amorphous InGaZnO$_{4}$ with OH (rearranged, 6.9 HCl adsorbed per nm²), reaction HCl(g) → HCl(surface, split or whole), A = 1.16 nm² per surface cell by rev-vdW-DF2//r²SCAN+rVV10 (remark: not checked against measurements; a rebuilt layer, which a real surface needn't reach; one patch of a glass that a learned potential made) → ΔE$_{r}$ averaged over coverage from 0 to this value -1.33 eV, mean ΔE$_{rxn}$ from 5.2 nm⁻² up to this coverage -1.03 eV
F-bearing fluorinated hexagonal La$_{2}$O$_{3}$(0001), restructured, after each of 3.3 O per nm² was replaced by 2 F, reaction O(surface) + F2(g) → 2 F(surface) + 1/2 O2(g), A = 1.20 nm² per surface cell by HSE06//r²SCAN+rVV10 (remark: not checked against measurements; a rebuilt layer, which a real surface needn't reach; the slab may be too thin) → ΔE$_{r}$ averaged over coverage from 0 to this value -5.32 eV
β-Si3N4(0001) with 6.0 OH and 6.0 NH per nm², after replacing 6.0 OH per nm² by Br, reaction OH(surface) + HBr(g) → Br(surface) + H2O(g), 1.50 nm² cell by r²SCAN+rVV10 (remark: not checked against measurements; the starting surface has a lower form) → ΔE$_{r}$ averaged over coverage from 0 to this value 0.33 eV, mean ΔE$_{rxn}$ from 4.0 nm⁻² up to this coverage 0.33 eV
initially clean Ge(100)-p(2×2) with buckled dimers after adsorption of 9.4 S atoms per nm², reaction S(g) → S(surface), A = 1.28 nm² per surface cell by r²SCAN+rVV10 (remark: this method missed its lab check on metals; a rebuilt layer, which a real surface needn't reach) → ΔE$_{r}$ averaged over coverage from 0 to this value -4.12 eV
4H-SiC(000-1) with one H per top C atom, after an uptake of 2.0 O nm⁻², reaction 1/2 O2(g) → O(surface), A = 0.98 nm² per surface cell by HSE06//r²SCAN+rVV10 (remark: r2SCAN+rVV10 missed its lab check on metals; a rebuilt layer, which a real surface needn't reach; on the hexagonally stacked one of this polytype's two terraces) → ΔE$_{r}$ averaged over coverage from 0 to this value -1.97 eV, mean ΔE$_{rxn}$ from 1.0 nm⁻² up to this coverage -2.37 eV
diamond (100) surface, initially bare with (2×1) symmetric dimers, with 4.0 × 10¹⁴ Cl atoms/cm² adsorbed, reaction Cl(g) → Cl(surface), A = 1.01 nm² per surface cell by r²SCAN+rVV10 (remark: this method missed its lab check on metals; r2SCAN+rVV10's magnetism here may be an artefact) → ΔE$_{r}$ averaged over coverage from 0 to this value -3.59 eV
restructured a-SiO$_{2}$ terminated by free OH after adsorption of 0.7 HF molecules per nm², reaction HF(g) → HF(surface, split or whole), A = 1.45 nm² per surface cell by RPBE//r²SCAN+rVV10 (remark: not checked against measurements; a rebuilt layer, which a real surface needn't reach; its edge-sharing tetrahedra may be unusually reactive; one patch of a glass that a learned potential made) → ΔE$_{r}$ averaged over coverage from 0 to this value -2.15 eV
initially clean Si(111)-(2×2) adatom–rest-atom surface after adsorption of 15.6 F atoms per nm², reaction F(g) → F(surface), A = 1.53 nm² per surface cell by r²SCAN+rVV10 (remark: this method missed its lab check on metals; a rebuilt layer, which a real surface needn't reach) → ΔE$_{r}$ averaged over coverage from 0 to this value -5.32 eV
initially bare bixbyite Y2O3(111), after replacing 1.5 O per nm² by S, reaction O(surface) + 1/2 S2(g) → S(surface) + 1/2 O2(g), 1.94 nm² cell by HSE06//r²SCAN+rVV10 (remark: not checked against measurements) → ΔE$_{r}$ averaged over coverage from 0 to this value 1.35 eV
Cl-adsorbed ZrN(100) (θ = 14.3 Cl/nm², initially adsorbate-free surface), reaction HCl(g) → Cl(surface) + 1/2 H2(g), A = 0.84 nm² per surface cell by r²SCAN+rVV10 (remark: not checked against measurements; a rebuilt layer, which a real surface needn't reach; its electronic state is in doubt; the slab may be too thin; this coverage is unstable against its neighbours, or a lower structure was missed) → ΔE$_{r}$ averaged over coverage from 0 to this value -1.51 eV
Cl-substituted α-MoO$_{3}$(010) (initially bare, 5.4 O replaced per nm², 2 Cl per replaced O), reaction O(surface) + Cl2(g) → 2 Cl(surface) + 1/2 O2(g), A = 1.29 nm² per surface cell by HSE06//r²SCAN+rVV10 (remark: not checked against measurements; a rebuilt layer, which a real surface needn't reach; the slab may be too thin) → ΔE$_{r}$ averaged over coverage from 0 to this value 0.59 eV
initially clean Ir(100) after adsorption of 3.4 S atoms per nm², reaction H2S(g) → S(surface) + H2(g), A = 1.18 nm² per surface cell by r²SCAN+rVV10 (remark: this method missed its lab check) → ΔE$_{r}$ averaged over coverage from 0 to this value -3.04 eV
initially clean Pd(100) after adsorption of 3.3 Cl atoms per nm², reaction Cl(g) → Cl(surface), A = 1.21 nm² per surface cell by r²SCAN+rVV10 (remark: this method missed its lab check; its electronic state is in doubt; r2SCAN+rVV10's magnetism here may be an artefact) → ΔE$_{r}$ averaged over coverage from 0 to this value -3.71 eV
initially clean Ag(111) after adsorption of 20.8 F atoms per nm², reaction F(g) → F(surface), A = 0.86 nm² per surface cell by rev-vdW-DF2//r²SCAN+rVV10 (remark: r2SCAN+rVV10 missed its lab check; a rebuilt layer, which a real surface needn't reach) → ΔE$_{r}$ averaged over coverage from 0 to this value -3.41 eV
initially clean Cu$_{2}$O(111) with 14.5 adsorbed HCl molecules per nm², reaction HCl(g) → HCl(surface, split or whole), A = 1.24 nm² per surface cell by rev-vdW-DF2//r²SCAN+rVV10 (remark: not checked against measurements; a rebuilt layer, which a real surface needn't reach) → ΔE$_{r}$ averaged over coverage from 0 to this value -1.14 eV, mean ΔE$_{rxn}$ from 9.7 nm⁻² up to this coverage -0.87 eV
initially clean Nb(110) after adsorption of 13.0 O atoms per nm², reaction H2O(g) → O(surface) + H2(g), A = 0.92 nm² per surface cell by r²SCAN+rVV10 (remark: this method missed its lab check) → ΔE$_{r}$ averaged over coverage from 0 to this value -2.34 eV
GaN(0001) with 75% of the surface Ga atoms terminated by NH$_{2}$ and 25% by NH$_{3}$, after replacement of 8.6 NH$_{2}$/nm² with Br, reaction NH2(surface) + HBr(g) → Br(surface) + NH3(g), A = 1.05 nm² per surface cell by RPBE//r²SCAN+rVV10 (remark: not checked against measurements; a rebuilt layer, which a real surface needn't reach; the polar slab has an unscreened field) → ΔE$_{r}$ averaged over coverage from 0 to this value -0.63 eV
HCl-exposed hydroxylated m-ZrO$_{2}$(-111) (starting surface 4.5 bridging OH/nm², HCl uptake 3.0 per nm²), reaction HCl(g) → HCl(surface, split or whole), A = 1.33 nm² per surface cell by r²SCAN+rVV10 (remark: not checked against measurements; a rebuilt layer, which a real surface needn't reach) → ΔE$_{r}$ averaged over coverage from 0 to this value -1.78 eV, mean ΔE$_{rxn}$ from 1.5 nm⁻² up to this coverage -1.73 eV
F-adsorbed HfN(100) (θ = 9.8 F/nm², initially adsorbate-free surface), reaction 1/2 F2(g) → F(surface), A = 0.81 nm² per surface cell by r²SCAN+rVV10 (remark: not checked against measurements; a rebuilt layer, which a real surface needn't reach; r2SCAN+rVV10's magnetism here may be an artefact) → ΔE$_{r}$ averaged over coverage from 0 to this value -5.28 eV, mean ΔE$_{rxn}$ from 7.4 nm⁻² up to this coverage -5.10 eV
initially bare (100) surface of MgO after O→S exchange of 11.4 per nm², reaction O(surface) + 1/2 S2(g) → S(surface) + 1/2 O2(g), A = 1.41 nm² per surface cell by r²SCAN+rVV10 (remark: not checked against measurements; a rebuilt layer, which a real surface needn't reach; the slab may be too thin) → ΔE$_{r}$ averaged over coverage from 0 to this value 2.47 eV
Br-substituted hydroxylated rutile SnO$_{2}$(110) (4.7 terminal and 4.7 bridge-bonded OH per nm², 0.8 OH per nm² replaced by Br), reaction OH(surface) + HBr(g) → Br(surface) + H2O(g), A = 1.29 nm² per surface cell by r²SCAN+rVV10 (remark: not checked against measurements; sensitive to the slab's thickness) → ΔE$_{r}$ averaged over coverage from 0 to this value -0.50 eV
initially bare monoclinic WO3(001), after replacing 5.5 O per nm² by 2 F each, reaction O(surface) + F2(g) → 2 F(surface) + 1/2 O2(g), 1.08 nm² cell by HSE06//r²SCAN+rVV10 (remark: not checked against measurements; a rebuilt layer, which a real surface needn't reach) → ΔE$_{r}$ averaged over coverage from 0 to this value -3.61 eV
initially clean Mo(211) after adsorption of 12.4 S atoms per nm², reaction S(g) → S(surface), A = 0.97 nm² per surface cell by r²SCAN+rVV10 (remark: this method missed its lab check; a rebuilt layer, which a real surface needn't reach; r2SCAN+rVV10's magnetism here may be an artefact) → ΔE$_{r}$ averaged over coverage from 0 to this value -5.37 eV
H-covered buckled-dimer Si$_{0.5}$Ge$_{0.5}$(100)-p(2×2) (8.2 H per nm², starting from the bare surface), reaction H(g) → H(surface), A = 1.23 nm² per surface cell by RPBE//r²SCAN+rVV10 (remark: r2SCAN+rVV10 missed its lab check on metals; a rebuilt layer, which a real surface needn't reach; one random arrangement of the alloy) → ΔE$_{r}$ averaged over coverage from 0 to this value -2.75 eV
initially bare GaAs(110), after adsorbing 4.4 F per nm², reaction HF(g) → F(surface) + 1/2 H2(g), 1.35 nm² cell by rev-vdW-DF2//r²SCAN+rVV10 (remark: r2SCAN+rVV10 missed its lab check on metals; a rebuilt layer, which a real surface needn't reach) → ΔE$_{r}$ averaged over coverage from 0 to this value -0.62 eV
bare SrO-terminated tetragonal SrTiO$_{3}$(001) after adsorption of 2.5 HCl per nm², reaction HCl(g) → HCl(surface, split or whole), A = 1.21 nm² per surface cell by RPBE//r²SCAN+rVV10 (remark: not checked against measurements) → ΔE$_{r}$ averaged over coverage from 0 to this value -1.98 eV, mean ΔE$_{rxn}$ from 0.8 nm⁻² up to this coverage -1.84 eV
W(110) with 3.5 F atoms per nm² coadsorbed with a pre-existing (2×1) half monolayer of O in three-fold hollow sites, reaction HF(g) → F(surface) + 1/2 H2(g), A = 1.13 nm² per surface cell by RPBE//r²SCAN+rVV10 (remark: r2SCAN+rVV10 missed its lab check) → ΔE$_{r}$ averaged over coverage from 0 to this value -0.63 eV
initially bare Cu(100), after adsorbing 7.9 F per nm², reaction HF(g) → F(surface) + 1/2 H2(g), 1.01 nm² cell by r²SCAN+rVV10 (remark: this method missed its lab check) → ΔE$_{r}$ averaged over coverage from 0 to this value -0.45 eV
initially bare monoclinic HfO2(-111), after adsorbing 6.9 HCl per nm², reaction HCl(g) → HCl(surface, split or whole), 1.31 nm² cell by rev-vdW-DF2//r²SCAN+rVV10 (remark: not checked against measurements; a rebuilt layer, which a real surface needn't reach) → mean ΔE$_{rxn}$ from 5.3 nm⁻² up to this coverage -0.56 eV